Crystal & Space group & System & Method & Remark & Lattice thermal conductivity (LTC) with 1 × 10^21 defects/cm^3 at T = 300 K [W/(m K)] \\
\hline
3C-SiC & F$\bar{4}$3m, cubic & magnesium at the carbon position, charge +4, Mg relaxed off the site, like an interstitial beside a vacancy, no free-carrier scattering & r²SCAN + T-matrix and Boltzmann transport & this method missed its lab check on dopants that give free carriers; the defect's scattering is probably a little low; may not be converged in the phonon mesh; rough, as it's largely extrapolated to long waves & 68.2 \\